Computed values

r2SCAN+rVV10 predicts that monoclinic Hf₀.₅Zr₀.₅O₂, space group P21/c, doped with yttrium (12.5% of cation sites) and containing 3.12% compensating oxygen vacancies (film constrained in plane to the (001) net of the polar phase, biaxially strained by -2%, own lowest-energy orientation, alloy modeled by one Hf₁₄Zr₁₄Y₄O₆₂ SQS) has a mean Born dynamical charge of Y of 3.96 e, a mean Born dynamical charge of Hf of 5.12 e, a mean Born dynamical charge of Zr of 5.18 e and a mean Born dynamical charge of O of -2.58 e. optB88-vdW//rev-vdW-DF2 predicts that CH3C(CH3)NCH adsorbed on Ni/Si-terminated NiSi(111) (remark: the same calculation in rev-vdW-DF2 missed its lab check) has a formation energy E_f with respect to gaseous CH₄, NH₃ and H₂ of 2.85 eV. HSE06-D3(BJ)//r2SCAN+rVV10 predicts that the ligand transfer O* + NbCl5 → O-NbCl4* + Cl*, which hands Cl to a top Mo atom (originally bonded to 6 O) on bare (010) surface of α-MoO₃ (lateral cell area of 1.29 nm²) (remark: not checked against measurements; the slab may be too thin) has a reactant adsorption energy before reaction (negative means binding) of -0.89 eV and a reaction energy relative to the separated reactants of 0.23 eV. r2SCAN predicts that Mg-Hf co-doped wurtzite AlN with 8.33% Mg and 8.33% Hf on the cation sites ((0001)-oriented film at -2% biaxial strain, single Al₄₀Mg₄Hf₄N₄₈ special quasirandom structure) (remark: not checked against measurements) has an open-circuit LA velocity along c, vL^D of 9.57 km s⁻¹. PBEsol predicts that carbon interstitial at an edge dislocation with Burgers vector b = 1/2⟨111⟩ in W (tungsten) [Im3̄m] (Burgers vector b = 1/2⟨111⟩, ξ = ⟨112⟩, glide on (110), linear defect density of 1 per 7.7 Å) has a C nearest-neighbour distance at the dislocation core of 2.06 angstrom, a Löwdin atomic charge of C at the dislocation core of -0.70 e, a core-centre distance of the minimum-energy site of 1.9 angstrom and an excess Voronoi volume of its most stable site in the clean dislocation core of 5.7 %. rev-vdW-DF2 predicts that SiH₂SiH₂* → 2 SiH₂* on the Si-terminated PtSi(011) surface (b < a < c) (remark: this method missed its lab check) has an activation energy (Ea) relative to the adsorbed reactant state of 1.03 eV. B3LYP-D4/C-PCM with 12 explicit outer waters gives [VO(H₃SiO₄)(OH)₂]⁰(aq) (tetrahedral, singlet, ligand bound by 1 O, protonated at O ×3; ligand, in any protonation state: silicate) an average V–O bond distance to the ligand of 1.792 angstrom, an average V=O bond length of 1.595 angstrom, an average V–O distance to the hydroxo ligands of 1.744 angstrom, a number of hydrogen bonds donated to outer-sphere water molecules of 5 and a hydrogen-bond number NHB (donor: outer waters, acceptor: solute) of 4. r2SCAN+rVV10 predicts that one CH4 molecule in a-Si:H supercell of composition H₁₂Si₁₀₈ (hydrogen atomic fraction 10%) (at one cell's bottleneck, in a ring of 11 Si atoms, centred 0.84 Å from the nearest atom of the undisturbed glass, closest contact H to H 1.86 Å, at the transition state) (remark: a learned potential made the glass) has a 13th highest guest harmonic frequency in the frozen-host approximation of 260 cm-1 and a 14th highest guest harmonic frequency in the frozen-host approximation of 190 cm-1. transition-state theory on ωB97M-V//PBE0-D3(BJ) gives the gas-phase reaction P(OEt)3 → PH(OEt)2 + MeCHO (remark: not checked against measurements) a lg(k∞/s⁻¹) at T = 200 °C of -16.4, a lg(k∞/s⁻¹) at T = 300 °C of -11.2 and a lg(k∞/s⁻¹) at T = 400 °C of -7.6. harmonic transition-state theory on rev-vdW-DF2 predicts that the reaction Al(CH2CHCH2)(C2H5)2* → Al(CH2CHCH2)(C2H5)* + C2H5* on Al/Ir-terminated IrAl(110) (remark: this method missed its lab check on barriers) has a base-10 logarithm of the forward reaction rate constant in s⁻¹ at 200 °C of 11.9, a base-10 logarithm of the forward reaction rate constant in s⁻¹ at 300 °C of 12.1, a base-10 logarithm of the forward reaction rate constant in s⁻¹ at 400 °C of 12.2, a log10(k_rev/s⁻¹) at 300 °C, per site at unit coverages of 8.3 and a log₁₀ of the surface reaction probability per collision from the gas phase at 300 °C of 0.0. PBEsol predicts that O interstitial at the asymmetric Σ23 (5 1̄4 3)/(5̄ 1̄3 6) grain boundary in bcc Mo (40.5° misorientation) (position 45 in the MLIP stability order of 86 sites (most stable = 1), coverage of 0.66 solute atoms per nm²) (remark: not checked against measurements) has a segregation energy relative to the most stable bulk Mo site (negative = bound) of -1.65 eV. HSE06 gives wurtzite ZnO with Mg on 16.7% of the cation sites (stress-free, one quasi-random Zn40Mg8O48 cell, single domain) (remark: the same calculation in r2SCAN+rVV10 missed its lab check) a d33 piezoelectric coefficient of 10.9 pm/V, a d31 piezoelectric coefficient of -5.2 pm/V, a d15 piezoelectric coefficient of -9.7 pm/V and a piezoelectric strain coefficient d33,f of a laterally clamped film, along c of 5.89 pm/V.